Calculated properties

Calculations on a vacancy on the germanium sublattice paired with oxygen at an interstitial site in zinc-blende Si0.5Ge0.5 (ordered alloy, charge 0, C2v) with RPBE at r2SCAN's lattice yield a mean bond length d_O–Si from the defect O to its 2 nearest Si atoms (64-atom host supercell, 1×1×1 k-mesh) of 1.708 Å.
Calculations on the aqueous reaction H15FSi10 (SMILES F[Si]12[SiH2][SiH]3[SiH2][SiH]([SiH2][SiH]([SiH2]3)[SiH2]1)[SiH2]2) + NH2OH → H18FNOSi10 (SMILES NO[Si]1(F)[SiH2][SiH]2[SiH2][SiH]([SiH3])[SiH2][SiH]([SiH2]2)[SiH2]1) (purely implicit solvation in pure water, undissociated molecules at 1 M) with r2SCAN-D4/SMD//B3LYP-D4 (remark: checked against only a few measurements) yield a free energy of reaction ΔG_r (T = 25 °C) of -45.5 kJ mol⁻¹.
Calculations on hydrogen at an interstitial site paired with hydrogen at an interstitial site in theta-alumina (charge +1, spin 1/2, about C1 symmetry, nucleus: Al with 6 O at 1.85 to 2.01 Å, 3.99 Å from the atom with the most spin) with DFT-HSE06 (remark: this charge is never the stable one) yield an e²qQ/h of ²⁷Al of 3.21 MHz, a η_EFG of 0.39, a net spin within the atom's Voronoi cell of 0.005 electrons, a l = 0 projected spin population in the atom's PAW sphere of 0.002 electrons, a PAW-sphere p spin population of the atom of 0.002 electrons and an atomic d spin population ρ_d (PAW sphere) of 0.001 electrons.
Calculations on a shorted capacitor of tetragonal (P4mm) PbTiO3 (001) between Cu(001) electrodes (17 cation planes thick, ending in TiO2, fcc Cu strained to fit the film, abrupt single-domain model) with LDA on r2SCAN+rVV10 geometries (remark: not checked against measurements; the electrode is strained by up to 8.7%; carriers spilled into the film in r2SCAN+rVV10, so barriers and fields reflect a pinned band edge, not the interface) yield an E_⊥ in the film (normal to the film plane, negative if opposing P) of -2.7 MV/cm.
Calculations on the deprotonation of [Pt(C2H7NO)(H2O)2]²⁺ in water to give [Pt(C2H6NO)(H2O)2]⁺ and H⁺ (ligand, in any protonation state: ethanolamine) with ωB97M-V/SMD//B3LYP-D4 with 12 explicit outer waters plus a DLPNO-CCSD(T) correction found without them (remark: the same calculation in ωB97M-V/SMD missed its lab check; the method's mean absolute error on like measurements is 1.9 log units) yield a pKa value at 25 °C of 1.6.
With PBEsol on r2SCAN+rVV10 geometries, we obtain for a free-standing (101) slab of polar orthorhombic (Pca21) HfO2 with 8 cation layers (polar axis: c, adsorbed H2O: 3 per face, cell area: 36 Å²) (remark: not checked against measurements; includes the effect of the field from its faces' net charge; it may have no barrier to the lower form; only metastable) a surface excess energy per unit area relative to the parent crystal and gaseous H2O at 0 K, averaged over both sides of -0.026 J/m2 and an energy with respect to the bulk monoclinic (P21/c) phase and isolated H2O at 0 K of 52.5 meV per cation.
With DFT-HSE06, we obtain for complex of one oxygen vacancy and 2 hydrogen atoms near the a-Al2O3/a-SiO2 interface (depth in a-Al2O3 = 1.2 Å, relative to interface 1) (remark: one site in one model; includes a wider rearrangement of the stack; an unsure charge correction; a lower structure may be missing; the passivant doesn't stay bonded at the defect; not checked against measurements) a binding energy (positive if bound) relative to 2 separate atoms of interstitial H 2.1 Å into the amorphous Al2O3, Fermi level at the VBM of amorphous Al2O3 of -0.17 eV.
With rev-vdW-DF2, we obtain for Ru(C6H6)(chd) adsorbed on Al-terminated RuAl(100) precovered with 14.9 Al per nm² (1.61 nm² cell, chd: 1,3-cyclohexadiene) (remark: the layer is metastable) a sum of net atomic Bader charges over the adsorbate of -0.12 e, a work function change upon adsorption, ΔΦ of -0.23 eV and a highest-frequency harmonic mode of the adsorbate of 3102 cm⁻¹.
With a mean-field microkinetic model on optB88-vdW//rev-vdW-DF2 (worse than guessing on published processes), we obtain for thermally activated atomic layer deposition of Ir on iridium (100) from (η⁵-C5H5)Ir(1,5-COD), O3 and H2 dosed in that order (doses: 10 Pa for 2 s then 100 Pa for 10 s then 100 Pa for 10 s, with 5 s purges, cod: 1,5-cyclooctadiene) (remark: this model missed its lab check; the model has no sink for the precursor's carbon, so any that stays limits growth; etching; that may be false, as this functional puts deposition too far uphill; the outcome rests on a by-product's vapour pressure, which is very unsure; etching may be this functional's error) a net Ir GPC at 400 °C of -0.55 atoms/nm².
With RPBE//r2SCAN+rVV10, we obtain for the ligand transfer O* + CF4 → O-CF3* + F*, which hands F to a top Ti atom (originally bonded to 5 O) on clean (101) surface of anatase TiO2 (A = 1.55 nm² per surface cell) (remark: not checked against measurements) an adsorption energy before reaction (negative if bound) of 0.18 eV and a reaction energy referenced to the separated reactants of -0.41 eV.
With DFT-HSE06, we obtain for C on O's site with added H near the interface of amorphous SiO2 on amorphous InGaZnO4 (model 2) (6.6 Å into the amorphous InGaZnO4 from interface 1) (remark: one site in one model; not checked against measurements) a hydrogen binding energy (positive when bound, relative to the free atom) for a charge-conserving reaction at q = -1 of 3.72 eV.
Calculations on the gas-phase dissociative electron attachment e⁻ + Mg(EtCp)(NH2) → Mg(NH2)⁻ + EtCp with ωB97M-V//ωB97X-D3(BJ) (remark: not checked against measurements) yield a thermodynamic threshold (T = 0 K) of 2.47 eV.
With rev-vdW-DF2//r2SCAN+rVV10, we obtain for the ligand transfer F* + Htfac → tfac* + HF (tfac = trifluoroacetylacetonate), which hands tfac to a top Si atom (originally bonded to 3 O and 1 F) on F-covered α-cristobalite SiO2(101), 4.9 F per nm² (A = 1.63 nm² per surface cell) (remark: r2SCAN+rVV10 missed its lab check on barriers) a ΔE‡ relative to the adsorbed state of 1.32 eV, an E_TS relative to the separated reactants of 0.87 eV and a transition-state energy relative to the adsorbed products of 0.02 eV.
Calculations on Co diffusion along the coincidence interface of Cu(111) with Al-terminated α-Al2O3(0001) (matched at 13:4 surface cells, rotated by 13.9°, Al2O3 strained by -4.2% and -4.2%) with RPBE (remark: the same calculation in r2SCAN missed its lab check; an idealized interface; the cell's two interfaces act on each other across the thin layer) yield an E_m of the Co–vacancy complex on Cu sites, ∥ [-101] of 1.55 eV, an E_m of the Co–vacancy complex on Cu sites, ∥ [1-21] of 1.55 eV, a cobalt interstitial or interstitialcy migration barrier in the [-101] direction of 0.94 eV and a cobalt interstitial or interstitialcy migration barrier in the [1-21] direction of 0.94 eV.
With DFT-HSE06, we obtain for a gallium dangling bond back-bonded to three N atoms with an O atom added, near the interface of Al2SiO5 on GaN(0001) (Al2SiO5/GaN interface 1, gallium-polar (0001) orientation of the GaN, 0.8 Å into the GaN) (remark: one site in one model; shallow levels aren't counted; a lower structure may be missing; the passivant also bonds to other atoms; includes a wider rearrangement of the stack) a stable charge state q at E_F = E_V (GaN) of 1 e and a thermodynamically stable charge state at E_F = E_CBM in GaN of -1 e.
With DD-PBE0 on HSE06 geometries, we obtain for a lithium-for-gallium substitution paired with a scandium-for-gallium substitution in gallium nitride (GaN) (charge -1, spin 1/2, about C1 symmetry, nucleus: Ga with 4 N at 1.92 to 1.95 Å, 1.95 Å from the atom with the most spin) (remark: the isotropic part lacks core polarization) a gallium-69 contact hyperfine constant of -89.6 MHz and an anisotropic part (A∥ − a_iso)/2 of the ⁶⁹Ga hyperfine interaction of 2.69 MHz.
Calculations on a surface Al atom (bonded to 6 Al, and to F of the adsorbate; 0.4 Å above the adsorbate-free surface's top heavy atom; one of 2 alike) beside reacted MoF6 (split into F4Mo (on Al) and 2 × F (on Al)) on bare Al(111) slab (adsorbate coverage of 0.91 per nm²) with RPBE ΔSCF on r2SCAN+rVV10 geometries (remark: its lab check passed, but had no case like this; other products may be lower) yield an Al 2p3/2 binding energy (referenced to the Fermi level, calibrated to one measured line) of 73.29 eV and a binding energy offset of the aluminum 2p3/2 photoemission peak from the substrate's own peak of 0.64 eV.
With DD-PBE0 on HSE06 geometries, we obtain for B on Si's site next to a vacancy of O in HfSiO4 (I41/amd) (charge 0, spin 1/2, about Cs symmetry, nucleus: Hf with 7 O at 2.10 to 2.26 Å, with the most spin) (remark: hardly checked against measurements for such a metal; the orbital term is left out, and may be large; the isotropic part lacks core polarization) an isotropic component of the ¹⁷⁷Hf hyperfine tensor of 174 MHz and a dipolar ¹⁷⁷Hf hyperfine coupling constant T (A∥ = a_iso + 2T) of 14.2 MHz.
With ωB97M-V/SMD//B3LYP-D4, we obtain for Si-O scission by HF2⁻(aq) in Si(OH)3-OGa(OH)2(H2O) (Ga silicate cluster) (3 added explicit waters, c(etchant) = 1 mol/L, along the associative path) (remark: this method missed its lab check; includes the metal's uptake of water; the metal may hold too few waters; forms with a further bridge, which can be much lower, were left out) a free energy of the pre-reaction complex with respect to the isolated reactants at 25 °C of -15.0 kJ mol⁻¹.
With r2SCAN molecular dynamics, we obtain for the recoil ejection of H from the surface of H/Si(110) (initially one H atop each surface Si) with 2.4 × 10¹⁴ cm⁻² of added HCl (one trajectory with 4.033 eV imparted along the outward normal to the topmost atom, H, held to the surface by 1 H-Si bond, 1.25 nm² surface cell at 0 K) a change in potential energy ΔU at t = 2.03 fs of 1.03 eV, a change in potential energy ΔU at t = 4.58 fs of 2.46 eV, a change in potential energy ΔU at t = 8.29 fs of 3.23 eV and a change in potential energy ΔU at t = 13.4 fs of 3.53 eV.
With LAK with a full core hole on r2SCAN geometries, we obtain for an O atom (neighbours Ga at 1.81 Å (which has 4 O), Zn at 1.90 Å (4 O), Zn at 1.97 Å (4 O); 2.46 Å from the defect) at an O vacancy (charge 0; the missing O was bonded to 2 Ga and 2 Zn; nearest metals Ga at 1.5 Å, Zn at 1.6 Å, Zn at 2.3 Å, Ga at 2.7 Å and Ga at 3.5 Å) in amorphous In-Ga-Zn oxide (In:Ga:Zn = 1:3:6) (1 eV broadening, energy scale calibrated to ZnO's measured peak) (remark: not checked against measurements; a learned potential made the glass) a maximum cross-section σ_max of the 1st of 4 O K-edge absorption peaks of 0.54 Mb, an O K-edge absorption cross section at the 2nd of 4 peaks of 1.19 Mb, an O K-edge XAS peak height (absolute cross section, 3rd of 4 peaks) of 1.03 Mb and an O K-edge absorption cross section at the 4th of 4 peaks of 0.50 Mb.
Calculations on a lithium-for-gallium substitution paired with a zinc-for-gallium substitution in β-gallium oxide (No. 12) (charge 0, spin 1/2, on the Ga site with 4 O at a mean 1.84 Å and the Ga site with 4 O at a mean 1.84 Å, about C1 symmetry, nucleus: Ga with 6 O at 1.96 to 2.09 Å, 3.28 Å from the atom with the most spin) with DFT-HSE06 yield a net spin within the atom's Voronoi cell of -0.002 electrons, a l = 0 projected spin population in the atom's PAW sphere of -0.002 electrons, a PAW-sphere p spin population of the atom of -0.002 electrons and an atomic d spin population ρ_d (PAW sphere) of 0.001 electrons.
Calculations on a gallium-for-zirconium substitution paired with a silicon-for-zirconium substitution in monoclinic zirconia (No. 14) (charge 0, spin 1/2, about C1 symmetry, nucleus: O with 1 Si at 1.64 Å, 1 Ga at 2.04 Å and 1 Zr at 2.19 Å, 4.25 Å from the atom with the most spin) with r2SCAN on HSE06 geometries (remark: a lower, rearranged state exists) yield a ¹⁷O quadrupole coupling constant of 2.99 MHz and a net spin within the atom's Voronoi cell of 0.027 electrons.
With LAK on r2SCAN geometries, we obtain for a Ga atom (bonded to 4 O; 3.58 Å from the defect) at interstitial H (charge -1; as a hydroxyl; nearest metals Zn at 2.6 Å, Zn at 2.7 Å, In at 2.7 Å, Ga at 3.0 Å and Zn at 3.2 Å) in amorphous indium gallium zinc oxide with an atomic ratio of In:Ga:Zn = 2:1:2 (remark: such values missed their lab check; a learned potential made the glass; it may ionize in a larger cell; metals trap two of the electrons, and in HSE06 such forms are almost never as stable as charge +1; includes a lasting rearrangement of the glass) a ⁷¹Ga quadrupolar coupling constant C_Q of 7.7 MHz.
Calculations on a Si₂Ge-back-bonded Ge dangling bond near the interface of SiO2 with strain-free Si0.75Ge0.25(001) (1.4 Å into the Si0.75Ge0.25 from interface 1, total charge 0, reaction: Ge• + HF → Ge-F + H) with DFT-HSE06 (remark: one path at one site in one model; the released atom ends up bonded, not free; not checked against measurements) yield an energy of the initial state with respect to the neutral dangling bond plus free HF of 0.02 eV, a ΔE_TS vs. DB⁰ + HF(g) of 1.78 eV and an E_FS − E(DB⁰) − E(HF, gas) of 0.70 eV.
Calculations on Ru(PF3)5(a) → Ru(PF3)4(a) + PF3(a) on oxygen-precovered ruthenium (0001) at 5.0 O nm⁻² (lateral cell area: 1.59 nm²) with optB88-vdW//rev-vdW-DF2 (remark: the same calculation in rev-vdW-DF2 missed its lab check on clean surfaces' barriers; the barrier may be too high, as the path starts above the reactants' lowest state; the clean surface's value is doubtful; further bonds break past the saddle) yield a transition-state destabilisation relative to the clean surface, both energies referenced to the gas (positive = less stable) of 0.98 eV.
With HSE06+D3(BJ), we obtain for an O vacancy with added 2 H near the interface of amorphous HfO2 on monolayer MoS2 (1.1 Å into the amorphous HfO2 from interface 1) (remark: one site in one model; the defect moves or rebonds away from this site; a lower structure may be missing; the passivant doesn't stay bonded at the defect; not checked against measurements) a binding energy (positive if bound) relative to 2 separate atoms of interstitial H 5.4 Å into the amorphous HfO2 (Fermi level at the VBM of monolayer MoS2) of -1.21 eV, a binding energy (positive if bound) relative to 2 separate atoms of interstitial H 5.4 Å into the amorphous HfO2 (Fermi level at mid-gap of monolayer MoS2) of -1.21 eV and a binding energy (positive if bound) relative to 2 separate atoms of interstitial H 5.4 Å into the amorphous HfO2 (Fermi level at the CBM of monolayer MoS2) of -1.21 eV.
Calculations on a chromium-for-magnesium substitution in magnesium oxide (MgO) (total magnetic moment 3 μB for q = +1 and 4 μB for q = 0) with DD-r2SCAN yield a generalized coordinate change ΔQ, charge states +1/0 of 1.63 amu^½ Å and a ΔR_max between charge states +1 and 0 of 0.22 Å.
With DFT-r2SCAN, we obtain for a nitrogen-for-arsenic substitution paired with a zinc-for-gallium substitution in gallium arsenide (GaAs) (charge -1, C3v symmetry, local vibrational mode: the highest of 2, 2-fold degenerate) a mode kinetic energy fraction on the defect N of 0.94.
Calculations on electron-impact ionization of the gaseous tetrahydrofuran adduct of ScCl3 yielding the THF cation, neutral ScCl3 and 2 electrons (thf: tetrahydrofuran) with PBE0-D3(BJ)//ωB97X-D3(BJ) (remark: not checked against measurements) yield a thermodynamic threshold (T = 0 K) of 10.67 eV.
With DFT-r2SCAN, we obtain for an O atom (bonded to 3 In at 2.08 to 2.10 Å) in amorphous In-Ga-Zn oxide (In:Ga:Zn = 3:2:1) (defect-free, quenched sample 5) (remark: such values missed their lab check; a learned potential made the glass) a ¹⁷O quadrupole coupling C_Q (eQV_zz/h) of 4.70 MHz and a quadrupolar asymmetry of 0.02.
Calculations on the gas-phase oxidative addition of H2S to Rh(acac) giving RhH(acac)(SH) (acac: acetylacetonate) with transition-state theory with Eckart tunneling on PW6B95-D3(BJ)//ωB97X-D3(BJ) (remark: the same calculation in ωB97M-V missed its lab check on rates; in ωB97M-V at 300 °C it's limited by collisions, so only an upper bound; a ground state's spin is unsure; needs a change of spin, so may be far slower; overstated, as the saddle lies below the reactants; may be far slower at low pressure) yield a log10 k_HPL (singlet pathway, T = 100 °C, k in cm³/molecule/s) of -9.4, a log10 k_HPL (singlet pathway, T = 200 °C, k in cm³/molecule/s) of -9.3, a log10 k_HPL (singlet pathway, T = 300 °C, k in cm³/molecule/s) of -9.3 and a log10 k_HPL (singlet pathway, T = 400 °C, k in cm³/molecule/s) of -9.3.